Calculated properties

We ran one-shot HSE06 on r2SCAN+rVV10 orbitals and geometries on a slab model of the orthorhombic Pca21 HfO2 (111) surface (free-standing, 2 cation layers) (polar axis along c, clean surfaces) (remark: not checked against measurements) and found that its energy of the parent bulk crystal relative to the bulk monoclinic (P21/c) phase is 71.9 meV per cation. We ran LDA on r2SCAN+rVV10 geometries on a slab model of the orthorhombic Pca21 ZrO2 (111) surface (free-standing, 3 cation layers) (polar axis along c, clean surfaces) (remark: not checked against measurements) and found that its energy of the parent bulk crystal relative to the bulk monoclinic (P21/c) phase is 40.1 meV per cation and its difference in vacuum energy level, positively poled face minus negatively poled face is -0.71 eV. When a free-standing (011) film of 5 cation layers cut from antipolar orthorhombic (Pbca) Hf0.5Zr0.5O2 (indexed on a 10.0 × 5.2 × 5.1 Å cell, Hf and Zr in alternate planes, bare) is calculated with LDA on r2SCAN+rVV10 geometries (remark: not checked against measurements), the energy of the parent bulk crystal relative to the bulk monoclinic (P21/c) phase is 26.8 meV per cation.